{"compound": "Li₃CuNp₂S₆", "space_group": "C2/m", "method": "r²SCAN", "average Li Bader charge [e]": 0.91, "average Cu Bader charge [e]": 0.64, "average Np Bader charge [e]": 2.02, "average S Bader charge [e]": -1.23}
{"compound": "RbTlMnCl₄", "space_group": "P2₁/m", "method": "r²SCAN+U+rVV10", "electron DOS effective mass [m0]": 1.1, "NC (300 K) [cm^-3]": 2.8e+19, "spacing of the two lowest conduction bands in the spin channel of the CBM [eV]": 0.16, "hole effective mass mp* [m0]": 14, "mh* (DOS) [m0]": 13, "hole effective density of states (Nv) at room temperature [cm^-3]": 1.1e+21}
{"compound": "Sc₃Rh₂Al", "space_group": "P4/mmm", "method": "r²SCAN", "EFG Vzz (Rh) [×10²¹ V/m²]": -2.61, "(Vxx − Vyy)/Vzz at the Rh site": 0.00, "EFG Vzz (Al) [×10²¹ V/m²]": 0.11, "(Vxx − Vyy)/Vzz at the Al site": 0.00, "Al quadrupolar coupling magnitude [MHz]": 0.401, "max. NQR freq. (Al) [MHz]": 0.120}
{"compound": "Tl5IBr4", "space_group": "I4/mmm", "method": "HSE", "calculated Eg [eV]": 2.26}